Computed values

Crystal  Symmetry  Case  Theory  Remark  Result
TaNbVN<sub>3</sub>  P-6, No. 174  -4.5% biaxial strain in (0001), no Poisson relaxation  PBEsol  doubtful: the k-mesh, or the interpolation on it, may be too coarse  density of states within about 0.2 eV of the Fermi level 0.198 states/eV per atom
LiGaSSe  P3m1  +1% biaxial strain in the (0001) plane  PBE+D3(BJ)  -  density of states within about 0.2 eV of the Fermi level 0.178 states/eV per atom; energy relative to the unstrained cell 0.656 meV/atom; mean in-plane stress, positive in tension 0.685 GPa
Sn<sub>4</sub>C<sub>3</sub>Ge  Pmm2, No. 25  -  LDA  -  density of states within about 0.2 eV of the Fermi level 0.221 states/eV per atom
FeIrNi<sub>2</sub>  Pmm2, No. 25  at p = 6 GPa  PW91  -  density of states within about 0.2 eV of the Fermi level 1.277 states/eV per atom; spin polarisation near the Fermi level -7.72 %; largest spin moment on one atom 2.704 μB
W<sub>2</sub>MoGe<sub>3</sub>Si<sub>3</sub>  Cm, No. 8  -1.5% uniaxial deformation along [001]  PBE  -  density of states within about 0.2 eV of the Fermi level 0.148 states/eV per atom; energy relative to the unstrained cell 4.193 meV/atom; uniaxial stress, positive in tension -6.259 GPa
CoPtNi<sub>2</sub>  R-3m, No. 166  -  PBE  -  density of states within about 0.2 eV of the Fermi level 1.243 states/eV per atom; mean Fermi velocity 3.036 10⁵ m/s; spin polarisation near the Fermi level -71.96 %; largest spin moment on one atom 1.799 μB; Drude plasma energy (mean over directions) 6.419 eV; Drude plasma energy (in the basal plane) 6.966 eV
IrCo2Al  P4/mmm  -  r2SCAN  -  density of states within about 0.2 eV of the Fermi level 0.593 states/eV per atom; mean Fermi velocity 4.200 10⁵ m/s; spin polarisation near the Fermi level -30.16 %; largest spin moment on one atom 1.468 μB
GePb<sub>9</sub>  R3m, No. 160  -  LDA  -  density of states within about 0.2 eV of the Fermi level 0.260 states/eV per atom
Pt<sub>3</sub>NiSi<sub>4</sub>  Pm, No. 6  +1% isotropic strain within the (010) plane  LAK  -  density of states within about 0.2 eV of the Fermi level 0.266 states/eV per atom
Mo2Nb2CN3  P3m1  -  PBE  -  density of states within about 0.2 eV of the Fermi level 0.336 states/eV per atom
Nb<sub>2</sub>MoN<sub>3</sub>  P-3m1, No. 164  -  PBE  -  density of states within about 0.2 eV of the Fermi level 0.550 states/eV per atom
NbTa<sub>2</sub>  P-3m1, No. 164  in the NbMo<sub>2</sub> lattice  r2SCAN  -  density of states within about 0.2 eV of the Fermi level 1.171 states/eV per atom; mean Fermi velocity 5.483 10⁵ m/s
titanium diselenide (TiSe<sub>2</sub>)  -  sheet  PBEsol  -  density of states within about 0.2 eV of the Fermi level 0.310 states/eV per atom; mean in-plane Young's modulus of the sheet 61.31 N/m
BaCrSb<sub>2</sub>  I4/mmm, No. 139  -  r2SCAN  -  density of states within about 0.2 eV of the Fermi level 0.680 states/eV per atom; largest spin moment on one atom 3.745 μB
Ta2CN  P-6m2  -  PBE  -  density of states within about 0.2 eV of the Fermi level 0.526 states/eV per atom; mean Fermi velocity 3.873 10⁵ m/s
MnFeCo  P3m1, No. 156  ε = +2.4% along [11-20], all other strain components zero  PBEsol  doubtful  density of states within about 0.2 eV of the Fermi level 1.384 states/eV per atom; mean Fermi velocity 2.871 10⁵ m/s; spin polarisation near the Fermi level -6.40 %; largest spin moment on one atom 0.912 μB; energy relative to the unstrained cell 8.812 meV/atom; uniaxial stress, positive in tension 11.27 GPa